DFT results

Crystal  Symmetry  Case  Method  Remark  Result  measured
LiBiS3  R-3c  -  PBEsol  -  theoretical band-gap energy 0.00 eV  -
tetragonal Cu$_2$GaBS$_4$  I-4, No. 82  -  vdW-DF-cx  -  hole effective mass (harmonic mean over directions) 0.812 m_e  -
Hf2TiSe6  P-3m1  +1.6% biaxial strain in the (11-20) plane  PBE+D3(BJ)  -  relative change in the (11-20) interplanar spacing -0.422 %  -
Au2AgIn2  P3m1  -  PBE+D3(BJ)  -  a-axis length 3.046 Å; unit-cell edge length c 25.19 Å; mass density 12.00 g/cc; ⟨d$_{NN}$⟩ 2.948 Å; shortest Au–neighbor distance in the first coordination shell 2.848 Å; longest Au–neighbour distance in the first coordination sphere 3.067 Å  -
hexagonal ZnCo$_6$P$_4$  P-6m2, No. 187  -  SCAN  -  electronic DOS in a window of about ±0.4 eV centered on the Fermi energy 0.545 states/eV per atom  -
monoclinic CaBAs  C2/m, No. 12  -2.4% (001) biaxial strain  r²SCAN  -  V/N 21.2 Å3/atom  -
tetragonal La$_2$MoSbSe$_2$  P-4m2, No. 115  pressure: 3 GPa  PBE  -  relative volume change -4.009 %  -
tetragonal Ca$_2$SnPBr$_3$  P4/mmm, No. 123  +1.5% [100] uniaxial strain  r²SCAN  -  V/N 29.9 Å3/atom  -
BaSrTi2O6  Fm-3m  +3% biaxial strain in the (111) plane  PBE  -  strain-induced change in total energy 23.40 meV/atom; direction-averaged in-plane stress σ$_{ip}$ (positive for tension) 9.659 GPa  -
monoclinic BaSrGa$_4$Te$_8$  C2, No. 5  -  PBE  -  theoretical band-gap energy 0.22 eV  -
orthorhombic BaCaSn$_2$O$_6$  Amm2, No. 38  -  HSE03  -  theoretical band-gap energy 2.65 eV  -
γ-CuBr  -  -  TASK  -  theoretical smallest direct gap 1.707 eV  band gap = 3.05 eV (zinc blende, 298 K)
rhombohedral Cu$_3$TeS$_3$Cl  R3m, No. 160  -0.8% (10-10) biaxial strain  LAK  doubtful  average electron effective mass 0.41 m_e  -
trigonal CsBiRe$_2$O$_8$  P-3m1, No. 164  -3% (0001) biaxial strain  r²SCAN  -  electronic DOS in a window of about ±0.4 eV centered on the Fermi energy 0.426 states/eV per atom; strain-induced change in total energy 5.909 meV/atom; direction-averaged in-plane stress σ$_{ip}$ (positive for tension) -1.484 GPa  -
rhombohedral Sn$_5$C$_4$Ge  R3m, No. 160  -  PBEsol  -  theoretical band-gap energy 0.00 eV  -
trigonal V$_6$PN$_2$  P312, No. 149  -  PET-OMAD-S (machine-learned potential)  -  c$_{44}$ 130.5 GPa  -